Simulation summary

- ferric fluoride (space group No. 191): r2SCAN+U area of the smallest cell lattice-matched to nickel (111) to within 2% 47 Å²